{"formula": "gaseous TaBr5⁺", "case": "doublet, rearranged, cation of: tantalum pentabromide", "xc": "ωB97X-D3(BJ)", "Hirshfeld charge on the Ta atom [e]": 0.51, "least positive Hirshfeld charge on one Br atom [e]": 0.05, "most positive Hirshfeld charge on one Br atom [e]": 0.14, "Hirshfeld spin population on the Ta atom": 0.01, "lowest Hirshfeld spin population on one Br atom": 0.00, "highest Hirshfeld spin population on one Br atom": 0.49}
{"formula": "clean (-111)-oriented monoclinic HfO2 surface", "case": "surface Hf atom (bonded to 6 O, and to Xe of the adsorbate; 1.2 Å below the adsorbate-free surface's top heavy atom) beside reacted XeF2 (split into Xe (on Hf) and 2 × F (on Hf)), surface coverage 0.76 nm⁻²", "xc": "r2SCAN+rVV10", "remark": "other products may be lower", "shortest bond length Hf-O [Å]": 1.98, "longest bond length Hf-O [Å]": 2.27, "bond length Hf-Xe (to the adsorbate) [Å]": 3.29}
{"formula": "isolated system of one neutral carbon atom and one neutral nickel atom", "case": "head-on impact, CM-frame energies, lowest electronic state obtained", "xc": "scalar-relativistic MP2", "remark": "not checked against measurements; far from CCSD(T), as second order isn't enough", "distance of closest approach (at 1 eV) [Å]": 1.148, "distance of closest approach (at 3 eV) [Å]": 1.115, "distance of closest approach (at 10 eV) [Å]": 1.027}
{"formula": "hydrogenated amorphous silicon carbide (SiC:H) with 42% H (modelled as Si40C44H60)", "case": "reaction Si-H + HF → Si-F + H2 of one molecule with one Si-H bond, at one 1.5 Å bond picked for a low product, with the attacked Si bonded to 1 H and 3 C, and the leaving H to 1 Si, in the product", "xc": "r2SCAN+rVV10", "remark": "the glass is a bond-switching model", "Bader charge of the attacked Si [e]": 2.88, "Bader charge of the molecule's F [e]": -0.88}
{"formula": "CH3NC(CH3)NCH2(a) → CH3NC(CH3)NCH(a) + H(a) on the Ru(0001) facet", "xc": "harmonic transition-state theory on r2SCAN+rVV10//rev-vdW-DF2", "remark": "the same calculation in rev-vdW-DF2 missed its lab check on barriers", "log10 of the forward rate constant in s⁻¹ (200 °C)": 9.7, "log10 of the forward rate constant in s⁻¹ (300 °C)": 10.3, "log10 of the forward rate constant in s⁻¹ (400 °C)": 10.8, "log10 of the backward rate constant in s⁻¹ (300 °C, per site at unit coverages)": 7.0, "log10 of the reaction probability per collision from the gas (300 °C)": 0.0}
{"formula": "a vacancy of W in free-standing monolayer 2H-WSe2", "xc": "DFT-HSE06", "remark": "a charge is only barely stable", "highest stable charge [e]": 1, "lowest stable charge [e]": -2}
{"formula": "polar orthorhombic (Pca21) HfO2 with Ce on 6.25% of the cation sites", "case": "(111) film at -1% biaxial strain, one quasi-random Hf30Ce2O64 cell, uniform polarization reversal through the tetragonal structure", "xc": "r2SCAN+rVV10", "volume per cation site (at the transition state) [Å³]": 33.41, "theoretical band gap (at the transition state) [eV]": 2.7}
{"formula": "ligand dissociation (Al(CH3CH(CH2)CH3)3Cl* → Al(CH3CH(CH2)CH3)2Cl* + CH3CH(CH2)CH3*) on the Al termination of Al3Ti(110)", "xc": "r2SCAN+rVV10//rev-vdW-DF2", "remark": "this method puts whole depositions too far uphill", "reaction energy (each species adsorbed separately) [eV]": -0.45}
{"formula": "α-alumina", "sg": "R-3c, rhombohedral", "case": "interstitial iron atom (Fe(i)), charge -1, spin 1/2, about C1 symmetry, nucleus: O with 3 Al at 1.82 to 1.89 Å and 1 Fe at 1.86 Å, 1.86 Å from the atom with the most spin", "xc": "PBEsol on HSE06 geometries", "remark": "this charge is never the stable one", "isotropic ¹⁷O hyperfine coupling a [MHz]": 11.1, "axial ¹⁷O hyperfine coupling b (A∥ = a + 2b) [MHz]": 4.45, "quadrupole coupling eQVzz/h of ¹⁷O [MHz]": 2.37, "net spin on the atom (in its Voronoi cell) [electrons]": 0.018}
{"formula": "CoAl", "sg": "Pm-3m", "case": "antiphase boundary on (110), with a shift of 1/2[1-11], after sliding sideways from the ideal structure, under 3% tensile strain along the plane's normal, counting the work against that constant stress", "xc": "LDA on r2SCAN geometries", "remark": "the same calculation in r2SCAN missed its lab check", "fault energy [mJ/m²]": 937}
{"formula": "the gas-phase dissociation MnBr(CO)4⁺ → MnBr(CO)3⁺ + CO", "xc": "ωB97M-V//ωB97X-D3(BJ)", "remark": "not checked against measurements; far from the other functionals", "dissociation energy at 0 K [eV]": 0.38}
{"formula": "Al (aluminum)", "sg": "Fm-3m, cubic", "case": "uniaxial deformation normal to the (111) planes, Poisson effect suppressed", "xc": "DFT-PBEsol", "remark": "past the first instability in r2SCAN", "true tensile stress (at 18% tensile strain) [GPa]": 11.2, "true tensile stress (at 21% tensile strain) [GPa]": 11.6, "true tensile stress (at 24% tensile strain) [GPa]": 11.9, "true tensile stress (at 27% tensile strain) [GPa]": 11.9, "true tensile stress (at 30% tensile strain) [GPa]": 11.9, "true tensile stress (at 33% tensile strain) [GPa]": 11.8}
{"formula": "gaseous ZnEtI", "case": "name: ethyliodozinc", "xc": "PBE0-D3(BJ)//ωB97X-D3(BJ)", "remark": "an electronic state is unsure", "vertical ionization energy [eV]": 9.26}
{"formula": "cubic diamond (carbon)", "case": "boron substitutional paired with a silicon substitutional (B(C)–Si(C)), ground-state configuration in each charge state", "xc": "DFT-HSE06", "transition level above valence band (+1/0) [eV]": 0.31, "pressure coefficient of the transition level's height above the valence band (+1/0) [meV/GPa]": 2, "pressure coefficient of the transition level's depth below the conduction band (+1/0) [meV/GPa]": 3}
{"formula": "clean Si(001)-2×1", "case": "band of the symmetric Si-H stretch of SiH2 bonded to C and Ge (one mode per cell) at the reacting site after the step SiH3CH3(g) → SiH2CH3* + H* (at neighbouring atoms of two dimers in one row (bare Ge and bare Ge)), 2.4 nm² cell", "xc": "rev-vdW-DF2", "remark": "not checked against measurements; the product may have lower forms", "infrared intensity (per cell, field normal to the surface) [km/mol]": 27}
{"formula": "amorphous In-Ga-Zn oxide (In:Ga:Zn = 1:1:2)", "case": "O atom (bonded to 1 In and 2 Zn; 3.11 Å from the defect) at an O vacancy holding one H (charge +1; as H on metal; the missing O was bonded to 1 In and 3 Zn; nearest metals Zn at 1.8 Å, In at 2.1 Å, Zn at 2.3 Å, Zn at 2.5 Å and Zn at 3.6 Å)", "xc": "HSE06 on r2SCAN geometries", "remark": "such values missed their lab check; a learned potential made the glass", "quadrupole coupling C_Q of ¹⁷O [MHz]": 5.10}
{"formula": "W(110) with adsorbed CH2F2 and no other surface species or termination layer", "case": "coverage 0.88 × 10¹⁴ cm⁻², molecular state", "xc": "r2SCAN+rVV10", "remark": "this method missed its lab check", "adsorption energy (negative if bound) [eV]": -0.36}
{"formula": "gas-phase dissociative electron attachment e⁻ + AlH2Me → AlH2⁻ + CH3", "xc": "r2SCAN-D4//ωB97X-D3(BJ)", "remark": "not checked against measurements", "thermochemical threshold energy at 0 K [eV]": 2.29}
{"formula": "anatase (titanium dioxide)", "case": "iron substitutional on titanium (Fe(Ti)), charge -1, spin 5/2, about D2d symmetry, nucleus: Fe with 6 O at 1.98 to 2.04 Å, part of the defect and with the most spin", "xc": "PBEsol on HSE06 geometries", "remark": "transition-metal guests' couplings missed their lab check; the orbital term is left out, and may be large", "isotropic ⁵⁷Fe hyperfine coupling a [MHz]": -16.4, "axial ⁵⁷Fe hyperfine coupling b (A∥ = a + 2b) [MHz]": 0.09}
{"formula": "beta-silicon nitride", "sg": "P63/m, hexagonal", "case": "boron substitutional on silicon paired with an interstitial oxygen atom (B(Si)–O(i)), charge -1, atom: O with 1 N at 1.52 Å and 1 Si at 1.77 Å, part of the defect", "xc": "DFT-r2SCAN", "Bader charge of O (ground state) [e]": -0.93}
{"formula": "amorphous In-Ga oxide (In:Ga = 2:1)", "case": "O atom (bonded to 2 In and 1 Ga; 2.92 Å from the defect) at interstitial H (charge -1; as a hydroxyl; nearest metals In at 2.4 Å, In at 2.5 Å, In at 2.6 Å, Ga at 2.8 Å and In at 3.1 Å)", "xc": "LAK on r2SCAN geometries", "remark": "such values missed their lab check; a learned potential made the glass; the structure isn't a minimum in HSE06; it may ionize in a larger cell; metals trap two of the electrons, and in HSE06 such forms are almost never as stable as charge +1", "quadrupole coupling C_Q of ¹⁷O [MHz]": 3.46}
{"formula": "bare TiN(100)", "case": "reaction [C2H5O]* + RuCp2 → C5H5* + [C2H5O]Ru(C5H5) (RuCp2 = bis(cyclopentadienyl)ruthenium) at a full inhibitor layer of ethanol (bound by EtOH → C2H5O* + ½ H2; 6.7 per nm²), 1.78 nm² cell, gas at 10 Pa", "xc": "transition-state theory on rev-vdW-DF2//r2SCAN+rVV10", "remark": "not checked against measurements; from a constrained structure, not a true saddle; with estimated vibrations", "log10 of the rate constant of the reaction from the adsorbed state in s⁻¹ (250 °C)": -54.4}
{"formula": "decomposition step of surface-bound cyclic CCCH2CHCCHCH2CH to cyclic CCCH2CHCCCH2CH plus adsorbed H on Ir(111)", "xc": "rev-vdW-DF2", "C-H distance in the transition state (breaking bond) [Å]": 1.41, "magnitude of the transition state's imaginary frequency (rigid slab) [cm-1]": 668, "net Bader charge on the adsorbate in the transition state [e]": -0.59, "zero-point correction to the forward barrier [eV]": -0.12}
{"formula": "α-quartz silica", "case": "carbon substitutional on silicon paired with a tin substitutional on silicon (C(Si)–Sn(Si)), q = +1, S = 1/2, approximately C1 symmetry", "xc": "DFT-HSE06", "net spin on all the C atoms [electrons]": 0.00, "net spin on all the O atoms [electrons]": 1.00, "net spin on all the Si atoms [electrons]": 0.00, "net spin on all the Sn atoms [electrons]": 0.00}
{"formula": "shorted metal-ferroelectric-metal structure of Pca2_1 HfO2(001) with Ti-terminated TiN(111) as top and bottom electrodes", "case": "6-cation-layer film, NaCl-type TiN coherently strained to it, single domain, atomically abrupt interfaces, cubic fluorite as the polarization reference", "xc": "PBEsol on r2SCAN+rVV10 geometries", "remark": "not checked against measurements; the film is so thin that its interfaces distort its middle", "out-of-plane electric field in the film (negative if it opposes the polarization) [MV/cm]": 0.7}
{"formula": "the reaction C2H2* → 2 CH* on Rh(111) precovered with 15.9 Si per nm²", "case": "1.01 nm² cell", "xc": "optB88-vdW//rev-vdW-DF2", "remark": "the same calculation in rev-vdW-DF2 missed its lab check on clean surfaces' barriers", "activation barrier from the adsorbed reactant [eV]": 1.03, "reverse activation barrier from the separately adsorbed products [eV]": 1.43, "energy of the transition state relative to the gas-phase reactant [eV]": -0.93}
{"formula": "slab model of the orthorhombic Pca21 Hf0.5Zr0.5O2 (111) surface (free-standing, 5 cation layers)", "case": "polar axis c, Hf and Zr in alternate planes, with 1 × (O replaced by N on the positive face and H⁺ added on the negative face) per 45 Å² cell", "xc": "r2SCAN+rVV10", "remark": "not checked against measurements", "mean bond length in cation layer 1 (counted from the polarization's positive face) [Å]": 2.128, "mean bond length in cation layer 2 (counted from the polarization's positive face) [Å]": 2.140, "mean bond length in cation layer 3 (counted from the polarization's positive face) [Å]": 2.140, "mean bond length in cation layer 4 (counted from the polarization's positive face) [Å]": 2.139, "mean bond length in cation layer 5 (counted from the polarization's positive face) [Å]": 2.119}
{"formula": "isolated system of one neutral hydrogen atom and one neutral manganese atom", "case": "minimum-energy electronic state among those found", "xc": "scalar-relativistic r2SCAN", "energy of the next electron configuration found above the lowest (0.25 Å apart) [eV]": 0.12, "energy of the next electron configuration found above the lowest (0.3 Å apart) [eV]": 0.16, "energy of the next electron configuration found above the lowest (0.35 Å apart) [eV]": 0.25, "energy of the next electron configuration found above the lowest (0.4 Å apart) [eV]": 0.38, "energy of the next electron configuration found above the lowest (0.45 Å apart) [eV]": 0.53, "energy of the next electron configuration found above the lowest (0.5 Å apart) [eV]": 0.67}
{"formula": "amorphous InGaZnO_x (In/Ga/Zn molar ratio 1/2/1)", "case": "Zn atom (bonded to 4 O; 2.47 Å from the defect) at interstitial H (charge -1; as a hydroxyl; nearest metals Ga at 2.4 Å, Zn at 2.5 Å, Zn at 2.5 Å, In at 2.6 Å and Ga at 2.8 Å)", "xc": "HSE06 on r2SCAN geometries", "remark": "such values missed their lab check; a learned potential made the glass; metals trap two of the electrons, and in HSE06 such forms are almost never as stable as charge +1", "quadrupole coupling C_Q of ⁶⁷Zn [MHz]": -20.8}
{"formula": "hydrogenated amorphous silicon carbonitride (a-SiCN:H, 39 at.% H, Si36N22C28H54 cell)", "case": "reaction Si-C + HBr → Si-Br + H-C of one molecule with one Si-C bond, 3 typical bonds, averaged", "xc": "r2SCAN+rVV10", "remark": "this method missed its lab check on reaction energies; the glass is a bond-switching model; many such bonds gave no path", "reaction energy (from the free gas and the empty glass, negative if favourable) [eV]": 0.47}
{"formula": "CH3NCCH adsorbed on Sc/Si-terminated ScSi(010) (axes c < a < b)", "xc": "optB88-vdW//rev-vdW-DF2", "remark": "the same calculation in rev-vdW-DF2 missed its lab check", "formation energy (against CH4(g), NH3(g) and H2(g)) [eV]": 2.43}
{"formula": "amorphous InGaZnO4", "case": "O atom (bonded to 2 In and 1 Ga; 3.85 Å from the defect) at interstitial H (charge -1; as a hydroxyl; nearest metals Ga at 2.2 Å, Zn at 2.4 Å, Ga at 2.4 Å, In at 2.9 Å and Ga at 3.0 Å)", "xc": "LAK on r2SCAN geometries", "remark": "such values missed their lab check; a learned potential made the glass; metals trap two of the electrons, and in HSE06 such forms are almost never as stable as charge +1; includes a lasting rearrangement of the glass", "quadrupole coupling C_Q of ¹⁷O [MHz]": 5.03}